{"compound": "LaPdGa", "space_group": "P-6m2", "method": "PBEsol+DMFT", "calculated band gap [eV]": 0.00}
{"compound": "VIrRhCo", "space_group": "Pmmm", "system": "at 4 GPa", "method": "HSE06 hybrid DFT", "calculated band gap [eV]": 0.00}
{"compound": "C4H12F4O2Te2Sn2", "space_group": "P-1", "method": "DD-r2SCANH", "calculated band gap [eV]": 5.85}
{"compound": "Ag2Al3", "space_group": "I4/mmm", "system": "on the lattice of Cu2Al3", "method": "HLE17", "calculated band gap [eV]": 0.00}
{"compound": "SnS2", "space_group": "R-3m", "system": "at 1 GPa", "method": "DFT-LDA", "calculated band gap [eV]": 0.66, "expt.": "SnS2 (P-3m1): band gap 2.2 eV (n-type)"}
{"compound": "LiTiRhGe", "space_group": "F-43m", "system": "on the lattice of LiHfRhGe", "method": "DD-r2SCANH", "calculated band gap [eV]": 1.52}
{"compound": "Cu3Ge", "space_group": "Pm-3m", "system": "+1.5% shear strain between [001] and [110]", "method": "r2SCAN meta-GGA", "calculated band gap [eV]": 0.00}
{"compound": "BaAlGeH", "space_group": "P3m1", "system": "+1% uniaxial strain along [0001]", "method": "HSE06@PBE", "calculated band gap [eV]": 1.17}
{"compound": "InSbTe2", "space_group": "C2/m", "method": "WC", "calculated band gap [eV]": 0.20}
{"compound": "Ge7Si", "space_group": "Cm", "system": "+1.5% uniaxial strain along [100]", "method": "r2SCAN meta-GGA", "calculated band gap [eV]": 0.39}
{"compound": "In5AlGa2PAs7", "space_group": "Pm", "system": "-4.5% biaxial strain in the (100) plane", "method": "GW (G₀W₀@HSE06)", "calculated band gap [eV]": 0.86}
{"compound": "Hf5TaVC3", "space_group": "P3m1", "system": "at 3 GPa", "method": "vdW-DF2", "calculated band gap [eV]": 0.00}
{"compound": "CaLaAu2Pb2", "space_group": "P-3m1", "method": "HSE06 hybrid DFT", "calculated band gap [eV]": 0.00}
{"compound": "Hf2Zr2NbS10", "space_group": "P3m1", "system": "+1% biaxial strain in the (0001) plane", "method": "rev-vdW-DF2", "calculated band gap [eV]": 0.00}
{"compound": "MoRuCo", "space_group": "P6_3/mmc", "system": "+2.25% uniaxial strain along [1-100]", "method": "r2SCAN meta-GGA", "calculated band gap [eV]": 0.00}
{"compound": "PdAg3", "space_group": "P6_3/mmc", "method": "HSEsol", "calculated band gap [eV]": 0.00}